Within r2SCAN + Boltzmann transport, InCuPt2 (No. 123) (remark: this method missed its lab check) is found to have a phonon-limited electrical resistivity along a at 673 K of 20.4 μΩ cm, an electron-phonon resistivity at 673 K along [001] of 12.1 μΩ cm and a ρph,avg at 673 K (average over directions) of 16.6 μΩ cm.

BeTa2 (No. 140) was studied in RPBE + Boltzmann transport (remark: the same calculation in r2SCAN missed its lab check; the mean free path is too short for Boltzmann transport to be reliable), where its phonon-limited electrical resistivity along a at 673 K equals 96.9 μΩ cm, its electron-phonon resistivity at 673 K along [001] equals 58.9 μΩ cm and its ρph,avg at 673 K (average over directions) equals 79.7 μΩ cm.

Within PBEsol + Boltzmann transport, C49 HfSi2 (No. 63) (remark: the same calculation in r2SCAN missed its lab check) is found to have a phonon-limited electrical resistivity along a at 673 K of 33.4 μΩ cm, a ρph along the b axis at 673 K of 84.7 μΩ cm, an electron-phonon resistivity at 673 K along [001] of 28.4 μΩ cm and a ρph,avg at 673 K (average over directions) of 39.0 μΩ cm.

SnAuCu (No. 139) was studied in r2SCAN + Boltzmann transport (remark: this method missed its lab check), where its phonon-limited electrical resistivity along a at 673 K equals 21.3 μΩ cm, its electron-phonon resistivity at 673 K along [001] equals 35.4 μΩ cm and its ρph,avg at 673 K (average over directions) equals 24.6 μΩ cm.

Within r2SCAN + Boltzmann transport, Pt5Ca (No. 191) (remark: this method missed its lab check) is found to have a phonon-limited electrical resistivity along a at 673 K of 48.9 μΩ cm, an electron-phonon resistivity at 673 K along [001] of 33.2 μΩ cm and a ρph,avg at 673 K (average over directions) of 42.2 μΩ cm.

Within r2SCAN+SOC + Boltzmann transport, MoTaN (No. 129) (remark: the same calculation in r2SCAN missed its lab check; the phonons aren't converged; the lattice has imaginary phonons at 295 K in one or more functionals) is found to have a phonon-limited electrical resistivity along a at 673 K of 23.0 μΩ cm, an electron-phonon resistivity at 673 K along [001] of 178 μΩ cm and a ρph,avg at 673 K (average over directions) of 32.4 μΩ cm.

CaAg (Cmcm) was studied in r2SCAN + Boltzmann transport (remark: this method missed its lab check), where its phonon-limited electrical resistivity along a at 673 K equals 31.6 μΩ cm, its ρph along the b axis at 673 K equals 29.2 μΩ cm, its electron-phonon resistivity at 673 K along [001] equals 15.6 μΩ cm and its ρph,avg at 673 K (average over directions) equals 23.1 μΩ cm.

Cu2Sb (P4/nmm) was studied in RPBE + Boltzmann transport (remark: the same calculation in r2SCAN missed its lab check), where its phonon-limited electrical resistivity along a at 673 K equals 26.8 μΩ cm, its electron-phonon resistivity at 673 K along [001] equals 31.1 μΩ cm and its ρph,avg at 673 K (average over directions) equals 28.1 μΩ cm.

Within RPBE + Boltzmann transport, PdLi (No. 187) (remark: the same calculation in r2SCAN missed its lab check) is found to have a phonon-limited electrical resistivity along a at 673 K of 6.04 μΩ cm, an electron-phonon resistivity at 673 K along [001] of 22.1 μΩ cm and a ρph,avg at 673 K (average over directions) of 7.97 μΩ cm.

delta-WC was studied in r2SCAN+SOC + Boltzmann transport (remark: the same calculation in r2SCAN missed its lab check), where its phonon-limited electrical resistivity along a at 673 K equals 47.5 μΩ cm, its electron-phonon resistivity at 673 K along [001] equals 43.3 μΩ cm and its ρph,avg at 673 K (average over directions) equals 46.0 μΩ cm.

NiAs-type NiBi (P63/mmc) was studied in r2SCAN+SOC + Boltzmann transport (remark: the same calculation in r2SCAN missed its lab check), where its phonon-limited electrical resistivity along a at 673 K equals 28.7 μΩ cm, its electron-phonon resistivity at 673 K along [001] equals 38.1 μΩ cm and its ρph,avg at 673 K (average over directions) equals 31.2 μΩ cm.

Within r2SCAN + Boltzmann transport, AlZr2 (No. 140) (remark: this method missed its lab check; the mean free path is too short for Boltzmann transport to be reliable) is found to have a phonon-limited electrical resistivity along a at 673 K of 124 μΩ cm, an electron-phonon resistivity at 673 K along [001] of 79.9 μΩ cm and a ρph,avg at 673 K (average over directions) of 105 μΩ cm.

ReBe2 (P63/mmc) was studied in r2SCAN+SOC + Boltzmann transport (remark: the same calculation in r2SCAN missed its lab check), where its phonon-limited electrical resistivity along a at 673 K equals 48.1 μΩ cm, its electron-phonon resistivity at 673 K along [001] equals 33.8 μΩ cm and its ρph,avg at 673 K (average over directions) equals 42.2 μΩ cm.

Pd2YSi2 (No. 139) was studied in RPBE + Boltzmann transport (remark: the same calculation in r2SCAN missed its lab check), where its phonon-limited electrical resistivity along a at 673 K equals 54.2 μΩ cm, its electron-phonon resistivity at 673 K along [001] equals 23.1 μΩ cm and its ρph,avg at 673 K (average over directions) equals 37.4 μΩ cm.

D022 TaAl3 (D022 structure) was studied in r2SCAN + Boltzmann transport (remark: this method missed its lab check), where its phonon-limited electrical resistivity along a at 673 K equals 49.8 μΩ cm, its electron-phonon resistivity at 673 K along [001] equals 43.4 μΩ cm and its ρph,avg at 673 K (average over directions) equals 47.5 μΩ cm.

AlB2-type VB2 (No. 191) was studied in r2SCAN + Boltzmann transport (remark: this method missed its lab check), where its phonon-limited electrical resistivity along a at 673 K equals 26.1 μΩ cm, its electron-phonon resistivity at 673 K along [001] equals 18.9 μΩ cm and its ρph,avg at 673 K (average over directions) equals 23.2 μΩ cm.

Ag2CaGe2 (No. 139) was studied in PBEsol + Boltzmann transport (remark: the same calculation in r2SCAN missed its lab check), where its phonon-limited electrical resistivity along a at 673 K equals 31.6 μΩ cm, its electron-phonon resistivity at 673 K along [001] equals 18.0 μΩ cm and its ρph,avg at 673 K (average over directions) equals 25.3 μΩ cm.

MoP (P-6m2) was studied in r2SCAN+SOC + Boltzmann transport (remark: the same calculation in r2SCAN missed its lab check), where its phonon-limited electrical resistivity along a at 673 K equals 31.3 μΩ cm, its electron-phonon resistivity at 673 K along [001] equals 23.7 μΩ cm and its ρph,avg at 673 K (average over directions) equals 28.3 μΩ cm.

Within RPBE + Boltzmann transport, CuNi2Ti (No. 59) (with the a axis shorter than b) (remark: the same calculation in r2SCAN missed its lab check) is found to have a phonon-limited electrical resistivity along a at 673 K of 28.0 μΩ cm, a ρph along the b axis at 673 K of 32.6 μΩ cm, an electron-phonon resistivity at 673 K along [001] of 69.3 μΩ cm and a ρph,avg at 673 K (average over directions) of 37.2 μΩ cm.

Within PBEsol + Boltzmann transport, B19 MoRh (Pmma) (remark: the same calculation in r2SCAN missed its lab check; the lattice has imaginary phonons at 295 K in one or more functionals) is found to have a phonon-limited electrical resistivity along a at 673 K of 27.3 μΩ cm, a ρph along the b axis at 673 K of 23.0 μΩ cm, an electron-phonon resistivity at 673 K along [001] of 27.1 μΩ cm and a ρph,avg at 673 K (average over directions) of 25.6 μΩ cm.

Within RPBE + Boltzmann transport, LaPd2Si2 (I4/mmm) (remark: the same calculation in r2SCAN missed its lab check) is found to have a phonon-limited electrical resistivity along a at 673 K of 63.3 μΩ cm, an electron-phonon resistivity at 673 K along [001] of 27.3 μΩ cm and a ρph,avg at 673 K (average over directions) of 44.0 μΩ cm.

hcp Os was studied in RPBE + Boltzmann transport, where its phonon-limited electrical resistivity along a at 673 K equals 21.4 μΩ cm, its electron-phonon resistivity at 673 K along [001] equals 14.4 μΩ cm and its ρph,avg at 673 K (average over directions) equals 18.4 μΩ cm.

Within PBEsol + Boltzmann transport, alpha-AlTi3C2 (remark: the same calculation in r2SCAN missed its lab check) is found to have a phonon-limited electrical resistivity along a at 673 K of 31.4 μΩ cm, an electron-phonon resistivity at 673 K along [001] of 147 μΩ cm and a ρph,avg at 673 K (average over directions) of 42.5 μΩ cm.

NiB (Cmcm) was studied in PBEsol + Boltzmann transport (remark: the same calculation in r2SCAN missed its lab check), where its phonon-limited electrical resistivity along a at 673 K equals 33.3 μΩ cm, its ρph along the b axis at 673 K equals 26.4 μΩ cm, its electron-phonon resistivity at 673 K along [001] equals 22.1 μΩ cm and its ρph,avg at 673 K (average over directions) equals 26.5 μΩ cm.

Pd2MgCa2 (No. 71) was studied in PBEsol + Boltzmann transport (remark: the same calculation in r2SCAN missed its lab check), where its phonon-limited electrical resistivity along a at 673 K equals 13.1 μΩ cm, its ρph along the b axis at 673 K equals 15.5 μΩ cm, its electron-phonon resistivity at 673 K along [001] equals 19.5 μΩ cm and its ρph,avg at 673 K (average over directions) equals 15.6 μΩ cm.

Within PBEsol + Boltzmann transport, CaAl4 (No. 139) (remark: the same calculation in r2SCAN missed its lab check) is found to have a phonon-limited electrical resistivity along a at 673 K of 42.8 μΩ cm, an electron-phonon resistivity at 673 K along [001] of 90.0 μΩ cm and a ρph,avg at 673 K (average over directions) of 51.8 μΩ cm.

Within r2SCAN + Boltzmann transport, B19 AuCd (Pmma) (remark: this method missed its lab check) is found to have a phonon-limited electrical resistivity along a at 673 K of 15.7 μΩ cm, a ρph along the b axis at 673 K of 19.0 μΩ cm, an electron-phonon resistivity at 673 K along [001] of 18.6 μΩ cm and a ρph,avg at 673 K (average over directions) of 17.7 μΩ cm.

Os2LuSi2 (No. 139) was studied in RPBE + Boltzmann transport (remark: the same calculation in r2SCAN missed its lab check), where its phonon-limited electrical resistivity along a at 673 K equals 52.9 μΩ cm, its electron-phonon resistivity at 673 K along [001] equals 43.5 μΩ cm and its ρph,avg at 673 K (average over directions) equals 49.3 μΩ cm.

Within RPBE + Boltzmann transport, hcp Re (No. 194) (remark: the phonons aren't converged; the lattice has imaginary phonons at 295 K in one or more functionals) is found to have a phonon-limited electrical resistivity along a at 673 K of 40.4 μΩ cm, an electron-phonon resistivity at 673 K along [001] of 28.1 μΩ cm and a ρph,avg at 673 K (average over directions) of 35.3 μΩ cm.

Ni2YGe2 (No. 139) was studied in PBEsol + Boltzmann transport (remark: the same calculation in r2SCAN missed its lab check), where its phonon-limited electrical resistivity along a at 673 K equals 65.2 μΩ cm, its electron-phonon resistivity at 673 K along [001] equals 33.7 μΩ cm and its ρph,avg at 673 K (average over directions) equals 49.7 μΩ cm.

ScGe2 (No. 63) was studied in PBEsol + Boltzmann transport (remark: the same calculation in r2SCAN missed its lab check), where its phonon-limited electrical resistivity along a at 673 K equals 40.6 μΩ cm, its ρph along the b axis at 673 K equals 54.8 μΩ cm, its electron-phonon resistivity at 673 K along [001] equals 27.7 μΩ cm and its ρph,avg at 673 K (average over directions) equals 38.0 μΩ cm.

Ga3Ni2 (No. 164) was studied in r2SCAN + Boltzmann transport (remark: this method missed its lab check), where its phonon-limited electrical resistivity along a at 673 K equals 14.4 μΩ cm, its electron-phonon resistivity at 673 K along [001] equals 21.0 μΩ cm and its ρph,avg at 673 K (average over directions) equals 16.1 μΩ cm.